{"formula": "monoclinic K4AgAuSbAs", "sg": "Cm", "xc": "GGA-PBE", "calculated smallest direct gap [eV]": 1.197}